Task: estimate the Stillinger-Weber (force field) result for CdHgZn6TeSe7 (Cm).
Answer: polycrystalline transverse sound velocity 2.259 km s⁻¹ and Debye temperature derived from elastic moduli 258.0 K